DFT results

When the reaction O-BH2* + H2O → O-BH(OH)* + H2 (co-reactant's ligand exchange; following O-H* + BH3 → O-BH2* + H2; the grafted B is bonded to one O of the surface) on α-cristobalite SiO2(101) with 4.9 single silanols per nm² (1.63 nm² cell) is calculated with transition-state theory on rev-vdW-DF2//r²SCAN+rVV10 (remark: r2SCAN+rVV10 missed its lab check on barriers), the base-10 logarithm of the forward reaction rate (s⁻¹ per vacant site) for the gaseous reactant at 1 Torr and 100 °C is 2.7, the base-10 logarithm of the forward reaction rate (s⁻¹ per vacant site) for the gaseous reactant at 1 Torr and 200 °C is 2.2, the base-10 logarithm of the forward reaction rate (s⁻¹ per vacant site) for the gaseous reactant at 1 Torr and 300 °C is 1.8, the base-10 logarithm of the forward reaction rate (s⁻¹ per vacant site) for the gaseous reactant at 1 Torr and 400 °C is 1.5, the lg(k/s⁻¹) for passage over the barrier from the adsorbed state at 100 °C is 4.6 and the lg(k/s⁻¹) for passage over the barrier from the adsorbed state at 200 °C is 6.1.